First-principles data

According to HSEsol, rhombohedral sodium metaniobate (R3c) has a net magnetization of 0.00 μ_B/atom. According to r2SCAN meta-GGA, Ag₂TiTeO₆ (R3) has a net magnetization of 0.00 μ_B/atom. At the r2SCANh level, Zn12Mo11SeO48 (C2) shows a net magnetization of 0.00 μ_B/atom. According to r2SCAN meta-GGA, La₃₆Mo₅TeO₇₂ (P1̄) has a net magnetization of 0.00 μ_B/atom. At the r2SCAN meta-GGA level, PaSc₃ (P6̄m2) shows a net magnetization of 0.29 μ_B/atom. As measured, CoPd3 (phase not stated) has a saturation moment per atom of 0.85 μB (extrapolated to 0 K and infinite field, magnetic induction). According to r2SCAN meta-GGA, CoPd₃ (Pnma) has a net magnetization of 0.77 μ_B/atom. According to r2SCAN meta-GGA, PrCo2P2 (I4/mmm) (remark: 4f moments left out) has a net magnetization of 0.34 μ_B/atom. At the r2SCAN meta-GGA level, Ca3Ga2Ge3 (Pnma) shows a net magnetization of 0.00 μ_B/atom. According to r2SCAN meta-GGA, Mg₄Ag₃Tl (P4/mmm) has a net magnetization of 0.00 μ_B/atom. According to r2SCAN meta-GGA, Mo₁₆Ni₃₁Sb (Fmm2) has a net magnetization of 0.00 μ_B/atom. According to r2SCAN meta-GGA, ε-Cu₁₅Si₄ has a net magnetization of 0.00 μ_B/atom. At the r2SCAN+U level, Li₇Mn₁₆O₃₂ (P1) shows a net magnetization of 0.00 μ_B/atom. At the revTPSS level, AlHf₄N₃ (P6₃/mmc) shows a net magnetization of 0.00 μ_B/atom. At the r2SCAN meta-GGA level, Ba₂₄FeZr₅O₃₆ (P1) (remark: the magnetic order is undecided) shows a net magnetization of 0.06 μ_B/atom. According to r2SCANh, perovskite potassium metatantalate has a net magnetization of 0.00 μ_B/atom. According to r2SCAN meta-GGA, SnGeTe3 (P-31m) has a net magnetization of 0.00 μ_B/atom. According to r2SCANh, SnNb₂(CP₃O₁₂)(PO₄)₃ (R3) has a net magnetization of 0.00 μ_B/atom. According to optB86b-vdW, lutetium tritelluride (Cmcm) has a net magnetization of 0.00 μ_B/atom. According to r2SCAN meta-GGA, Sc3Ge2 (P4/mbm) (remark: the magnetic order is undecided) has a net magnetization of 0.04 μ_B/atom. According to r2SCAN meta-GGA, Ca₄SeS₃ (Pm3̄m) has a net magnetization of 0.00 μ_B/atom. At the HSE06+D3 level, Ga(NO₂)(NO₃)₄ (I4̄) shows a net magnetization of 0.00 μ_B/atom. According to r2SCAN+rVV10, La₃MgN (Pm3̄m) has a net magnetization of 0.00 μ_B/atom. According to r2SCAN meta-GGA, NbMn₂Pd₉ (P4/mmm) (remark: the magnetic order is undecided) has a net magnetization of 0.00 μ_B/atom. At the r2SCAN meta-GGA level, Ce2ThO6 (Immm) shows a net magnetization of 0.00 μ_B/atom. According to r2SCAN+rVV10, In₂SbP (P4̄m2) has a net magnetization of 0.00 μ_B/atom. At the r2SCAN+rVV10 level, AgC2S2O6F6 (P-1) shows a net magnetization of 0.00 μ_B/atom. At the r2SCAN meta-GGA level, La₃Ni₁₃B₂ (P6/mmm) (remark: the magnetic order is undecided) shows a net magnetization of 0.00 μ_B/atom. At the HSE06 hybrid DFT level, tricalcium uranate (R3̄) shows a net magnetization of 0.00 μ_B/atom. At the r2SCAN meta-GGA level, Zn2MnO4 (Pbam) shows a net magnetization of 0.00 μ_B/atom. At the HSE06 hybrid DFT level, TlTiTaO₅ (Pnma) shows a net magnetization of 0.00 μ_B/atom. At the r2SCAN+U level, Li₂Mn₂Si₂O₇ (Ama2) shows a net magnetization of 0.00 μ_B/atom. According to r2SCAN meta-GGA, Nd4Mg3Os2 (P2/m) (remark: 4f moments left out) has a net magnetization of 0.00 μ_B/atom.